Computed values

freestanding (100)-oriented antipolar Pbca Hf0.5Zr0.5O2 thin film with a thickness of 6 cation layers, Miller indices referred to a 10.0 × 5.2 × 5.1 Å cell, alternating Hf and Zr planes, under -1.5% biaxial strain, clean surfaces; PBEsol on r²SCAN+rVV10 geometries (remark: not checked against measurements; it may have no barrier to the lower form; only metastable); surface energy σ (mean of both faces, relative to the equally strained crystal): 1.93 J m-2; total energy minus that of the strain-free bulk P21/c structure: 573.1 meV per cation; absolute vacuum-level difference between the two surfaces: 0.40 eV